Calculated properties

MACE-MPA-0 (machine-learned potential) run on ordered Si0.5Ge0.5 (P3m1), neutral vacancy on the Ge sublattice (V_Ge) (site 4 of 4), 32-atom cell, Ge-rich finished: formation energy = 2.6 eV
GGA-PBE run on tetragonal PbTiO3 (P4mm), neutral Ti-on-Pb antisite, 30-atom cell, from the pure elements (remark: doubtful: it includes the strain energy of another functional's geometry) finished: formation energy = -1.6 eV
BLYP run on FeNiSb (R3m), neutral vacancy on the Fe sublattice (V_Fe), 24-atom cell, from the pure elements (remark: doubtful: it includes the strain energy of another functional's geometry) finished: formation energy = -0.6 eV
GGA-PBE run on C3NbTa2 (P-3m1), neutral vacancy on the Nb sublattice (V_Nb), 24-atom cell, from the pure elements (remark: doubtful: it includes the strain energy of another functional's geometry) finished: formation energy = 4.1 eV
GGA-PBE run on β′-MoO3 (P21/c), neutral H interstitial, 32-atom cell, Mo-rich (remark: doubtful: it includes the strain energy of another functional's geometry) finished: formation energy = -0.6 eV
GGA-PBE run on Hf3NbO8 (Pmm2), neutral vacancy on the O sublattice (V_O) (site 4 of 6), 24-atom cell, from the pure elements (remark: doubtful: it includes the strain energy of another functional's geometry) finished: formation energy = 4.3 eV
PET-OMAD-S (machine-learned potential) run on hexagonal MoTe2, neutral vacancy on the Mo sublattice (V_Mo), 24-atom cell, Mo-rich (remark: doubtful: it includes the strain energy of another functional's geometry) finished: formation energy = 2.7 eV
GGA-PBE run on In6PAs4Sb (Pm), neutral In-on-As antisite (site 1 of 4), 24-atom cell, from the pure elements (remark: doubtful) finished: formation energy = 1.7 eV
SevenNet-l3i5 (machine-learned potential) run on Al2As3In2P (R3m), neutral vacancy on the Al sublattice (V_Al) (next to 1 As and 3 P), 32-atom cell, from the pure elements finished: formation energy = 2.8 eV
GGA-PBEsol run on ordered Hf0.25Zr0.75O2 (I-42m), neutral H interstitial (H_i), 24-atom cell, from the pure elements finished: formation energy = 2.6 eV
DFT-LDA run on WGeSi (Cm), neutral W vacancy (next to 8 Ge and 2 Si), 36-atom cell, from the pure elements (remark: doubtful: it includes the strain energy of another functional's geometry) finished: formation energy = 1.8 eV
rVV10 run on ordered W0.75Mo0.25Se2 (Imm2), neutral vacancy on the Se sublattice (V_Se) (site 2 of 4), 24-atom cell, from the pure elements finished: formation energy = 2.9 eV
rVV10 run on NbWSe4 (P-6m2), neutral W vacancy, 24-atom cell, from the pure elements finished: formation energy = 3.9 eV
GGA-PBE run on BiSbTe3, neutral vacancy on the Sb sublattice (V_Sb) in a sheet, 20-atom cell, from the pure elements (remark: doubtful: it includes the strain energy of another functional's geometry) finished: formation energy = 1.7 eV
optB88-vdW run on WSTe (P-3m1), neutral Li interstitial, under -2.25% of biaxial strain in the (0001) plane (on the ordered crystal's own axes), 24-atom cell, from the pure elements finished: formation energy = -0.9 eV
PET-OMat-S+D3(BJ) (machine-learned potential) run on Hf2Sn2S3Se5 (Pm), neutral S vacancy (site 3 of 3), 24-atom cell, from the pure elements finished: formation energy = 1.9 eV
GGA-PBEsol run on ordered In0.5Sc0.5N (P3m1), neutral In-on-Sc antisite defect (In_Sc), 36-atom cell, from the pure elements finished: formation energy = 3.6 eV
GGA-PBEsol run on epsilon-FeSi-type NiSi, neutral vacancy on the Ni sublattice (V_Ni), 32-atom cell, Ni-rich finished: formation energy = 1.2 eV
PET-MAD-S 1.6 (machine-learned potential) run on ThCr2Si2-type Ir2Si2Y, neutral vacancy on the Y sublattice (V_Y), 25-atom cell, from the pure elements finished: formation energy = 4.2 eV
MACE-MPA-0 (machine-learned potential) run on ordered Sn0.25Ge0.75O2 (Cmmm), neutral H interstitial (H_i), 24-atom cell, from the pure elements finished: formation energy = 0.3 eV
DFT-LDA run on AlAs3Ga2 (Pm), neutral vacancy on the As sublattice (V_As) (site 5 of 6), 24-atom cell, from the pure elements (remark: doubtful: it includes the strain energy of another functional's geometry) finished: formation energy = 3.3 eV
SevenNet-l3i5 (machine-learned potential) run on ordered Mg0.75Cd0.25F2 (Pmmm), neutral H interstitial (H_i), 36-atom cell, from the pure elements finished: formation energy = 2.0 eV
PET-OMat-S (machine-learned potential) run on ordered AlP0.2As0.8 (R3m), neutral As-on-Al antisite defect (As_Al) (site 2 of 5), 40-atom cell, from the pure elements finished: formation energy = 2.1 eV
r2SCAN+D3(BJ) run on SSeSn (I4_1md), neutral vacancy on the S sublattice (V_S), 24-atom cell, from the pure elements (remark: doubtful: it includes the strain energy of another functional's geometry) finished: formation energy = 2.0 eV